At the HSE12 level, Cu₂HgSnSe₃S (space group Cm) (remark: doubtful: it includes the strain energy of another functional's geometry) shows a mixing enthalpy with respect to I4̄2m Cu₂HgSnSe₄ and I4̄2m Cu₂HgSnS₄ of 2.551 meV per atom.

At the HSE12 level, Cu₂HgSnSeS₃ (space group Cm) (remark: doubtful: it includes the strain energy of another functional's geometry) shows a mixing enthalpy with respect to I4̄2m Cu₂HgSnSe₄ and I4̄2m Cu₂HgSnS₄ of 3.170 meV per atom.